ordered ZnSe0.5Te0.5 (P3m1)
functional: DFT-r2SCAN
formation enthalpy: -0.7 eV atom⁻¹

ordered Zr0.5Hf0.5Si (P2_1/m)
functional: DFT-PBEsol
formation enthalpy: -1.0 eV atom⁻¹

ScCrGe (Pnma)
functional: DFT-PBE
formation enthalpy: -0.5 eV atom⁻¹

zirconium orthosilicate (ZrSiO4) (P2_1)
functional: DFT-r2SCAN
remark: doubtful: it includes the strain energy of another functional's geometry
formation enthalpy: -3.3 eV atom⁻¹
observed: ZrSiO4 (zircon, I41/amd): formation enthalpy = -2034.2 kJ/mol (298 K)

strontium indium phosphide SrInP (P-6m2)
functional: PET-OMat-S (machine-learned potential)
formation enthalpy: -0.5 eV atom⁻¹

zirconium titanium nitride ZrTi2N3 (P-3m1)
functional: DFT-PBEsol
formation enthalpy: -1.9 eV atom⁻¹

Li2MgPb intermetallic (P6_3/mmc)
functional: DFT-PBEsol
formation enthalpy: -0.3 eV atom⁻¹

scandium aluminum oxide ScAl3O6 (Pm)
functional: SevenNet-l3i5 (machine-learned potential)
formation enthalpy: -3.0 eV atom⁻¹

Co2InCu intermetallic (Cm)
functional: DFT-PBEsol
formation enthalpy: 0.2 eV atom⁻¹

AgCuAl intermetallic (Imm2)
functional: MACE-MPA-0 (machine-learned potential)
formation enthalpy: -0.1 eV atom⁻¹

Si8C7Ge (Pm)
functional: LAK
remark: doubtful: it includes the strain energy of another functional's geometry
formation enthalpy: 0.0 eV atom⁻¹

Zr4Al2CN (P-31m)
functional: DFT-PBEsol
formation enthalpy: -1.0 eV atom⁻¹

PbSnSSe (P4/mmm)
functional: PET-OMat-S (machine-learned potential)
formation enthalpy: -0.5 eV atom⁻¹

lanthanum zinc silicide LaZn3Si2 (P6/mmm), P6/mmm symmetry prior to optimization
functional: DFT-r2SCAN
formation enthalpy: -0.2 eV atom⁻¹

Ba2OI2 (Ibam)
functional: MACE-MPA-0 (machine-learned potential)
formation enthalpy: -2.3 eV atom⁻¹

Hf7V intermetallic (P-6m2)
functional: DFT-PBE
remark: doubtful
formation enthalpy: 0.1 eV atom⁻¹

Ga2Se2Te (R-3m)
functional: SevenNet-0 (machine-learned potential)
remark: doubtful: it includes the strain energy of another functional's geometry
formation enthalpy: -0.4 eV atom⁻¹

AuCu5Sn6 intermetallic (P-3m1)
functional: PET-OMat-S (machine-learned potential)
formation enthalpy: -0.1 eV atom⁻¹

germanium(II) oxide (GeO) (Cmce)
functional: SCAN
remark: doubtful: it includes the strain energy of another functional's geometry
formation enthalpy: -1.0 eV atom⁻¹
observed: GeO (phase not stated): formation enthalpy = -261.9 kJ/mol, or -1.357 eV/atom (298 K)

silver sulfide bromide (Ag3SBr) (R3)
functional: rSCAN
remark: doubtful: it includes the strain energy of another functional's geometry
formation enthalpy: -0.3 eV atom⁻¹

InAlN2 (R-3m)
functional: MACE-MPA-0 (machine-learned potential)
formation enthalpy: -0.4 eV atom⁻¹

GaIn2B3Sb6 (P3m1)
functional: DFT-r2SCAN
formation enthalpy: 0.3 eV atom⁻¹

Ti2NbCN2 (Imm2)
functional: PET-MAD-S 1.6 (machine-learned potential)
formation enthalpy: -1.5 eV atom⁻¹

platinum molybdenum selenide PtMoSe4 (P3m1)
functional: MS2
remark: doubtful: it includes the strain energy of another functional's geometry
formation enthalpy: -0.3 eV atom⁻¹

NaLiVNbS6 (R3)
functional: DFT-PBEsol
remark: doubtful: it includes the strain energy of another functional's geometry
formation enthalpy: -0.9 eV atom⁻¹

WC-type MoN (P-6m2)
functional: optB88-vdW
formation enthalpy: -0.7 eV atom⁻¹
observed: MoN (phase not stated): formation enthalpy = -70 kJ/mol

GaInBAs3 (P63mc)
functional: DFT (LDA)
remark: doubtful: it includes the strain energy of another functional's geometry
formation enthalpy: 0.2 eV atom⁻¹

PdCo3Ge2Si2 (Pm)
functional: SevenNet-l3i5 (machine-learned potential)
remark: doubtful: it relaxed to a cell whose proportions differ from the given one's by over 8%
formation enthalpy: -0.4 eV atom⁻¹

vanadium iron boride VFe7B4 (Cmm2)
functional: PET-OMat-S (machine-learned potential)
formation enthalpy: -0.3 eV atom⁻¹

PdPt3Ge2Si2 (Pm)
functional: DFT-PBEsol
remark: doubtful: it includes the strain energy of another functional's geometry
formation enthalpy: -0.6 eV atom⁻¹

CuAlNI (R3m)
functional: PET-OMat-S (machine-learned potential)
formation enthalpy: 0.2 eV atom⁻¹

yttrium orthoaluminate (YAlO3) (R-3c)
functional: vdW-DF-cx
formation enthalpy: -3.7 eV atom⁻¹
observed: YAlO3 (perovskite, Pnma): formation enthalpy = -1813.4 kJ/mol (298 K)